Simulation summary

GGA-PBEsol gives MnPtGa (P63/mmc) an average DOS within approximately ±0.2 eV of the Fermi level of 0.576 states/eV per atom, a spin polarization P close to the Fermi level of -30.84 % and a max. atomic spin moment m_s of 3.267 μ_B.
GGA-PBEsol gives Mg₃Sb₂P₄ (P4̄3m) (+3.6% biaxial strain parallel to (001), zero out-of-plane strain) an average DOS within approximately ±0.2 eV of the Fermi level of 0.198 states/eV per atom, a strain energy E_s of 21.58 meV atom⁻¹ and an avg. in-plane stress (+ = tension) of 3.593 GPa.
GGA-PBEsol predicts that Nb2WCN2 (P3m1) (-1.6% uniaxial strain along [0001]) has an average DOS within approximately ±0.2 eV of the Fermi level of 0.217 states/eV per atom.
PBE+D3(BJ) predicts that ZrPt₂Se₆ (P3̄m1) (uniaxial strain ∥ [11̄00]: -2%) has an average DOS within approximately ±0.2 eV of the Fermi level of 0.147 states/eV per atom, a strain energy E_s of 3.240 meV atom⁻¹ and an axial stress under uniaxial loading (tensile positive) of -2.399 GPa.
r²SCAN gives HfZrSiGe (Pm) (-1% biaxial strain in the (001) plane) an average DOS within approximately ±0.2 eV of the Fermi level of 0.288 states/eV per atom, a strain energy E_s of 2.859 meV atom⁻¹ and an avg. in-plane stress (+ = tension) of -2.603 GPa.
SCAN gives Ag₂Cd (I4/mmm) an average DOS within approximately ±0.2 eV of the Fermi level of 0.258 states/eV per atom.
r²SCAN gives L10 PdPt an average DOS within approximately ±0.2 eV of the Fermi level of 1.702 states/eV per atom and a mean Fermi speed of 3.497 10⁵ m/s.
rSCAN gives TaW₄Nb₃ (Cmmm) ([001]–[010] shear strain: +4.5%) an average DOS within approximately ±0.2 eV of the Fermi level of 0.676 states/eV per atom.